Calculated properties

- KLiTlSb (space group R3m), (11-20) face, 9.4 Å film: N12 (remark: doubtful: it includes the strain energy of another functional's geometry) surface energy 0.30 J m⁻²